Calculations on the etch step (*Ge)GeH2Cl + H2O(g) → *GeH + GeH2Cl(OH)(g) (H2O breaking the last Ge-Ge back bond) on Ge(111), with one H on each top Ge atom (1.25 nm² cell) with HSE06-D3(BJ)//r2SCAN+rVV10 with a ωB97M-V cluster correction (remark: r2SCAN+rVV10 missed its lab check on barriers) yield an E(TS) − E(adsorbed reactants) of 1.76 eV, a transition-state energy relative to the separated reactants of 1.55 eV and a backward barrier from the surface-bound products of 1.33 eV.
Calculations on the reaction AsH3(g) → AsH2* + H* (dissociative adsorption; AsH2 goes to the Ga atom and H to the As atom) at two bonded surface atoms (bare Ga and bare As) on clean In<sub>0.5</sub>Ga<sub>0.5</sub>As (110) facet (slab model with a 1.46 nm² lateral cell) with r2SCAN+rVV10 (remark: this method missed its lab check on barriers; one random arrangement of the alloy) yield a surface reaction barrier from the adsorbed reactant, E<sub>act</sub> of 1.14 eV, a transition-state energy relative to the separated reactants of 0.53 eV and a ΔE‡_rev of 0.76 eV.